formula  symmetry  method  bulk modulus B0 [GPa]
HfScB4  P6/mmm  HSE06  228
HgMgSeTe3Zn2  #6  MACE-MPA-0 (machine-learned potential)  40